Simulation summary

Ca4BiSeSI (I-4m2) by LDA (VWN) (remark: doubtful: it includes the strain energy of another functional's geometry) -> mixing enthalpy with respect to I4/mmm Ca4BiSe2I and I4/mmm Ca4BiS2I -1.504 meV atom⁻¹